RPBE run on D019 Co3Pt (P63/mmc), (0001) surface (remark: on (0001), next to Co) finished: transition-state energy for splitting CO2 in RPBE = 0.92 eV
RPBE run on FeCo6Al3 (P21/m), (10-2) surface (remark: on (10−2), C next to Co, O to Co and Fe) finished: transition-state energy for splitting CO2 in RPBE = 0.51 eV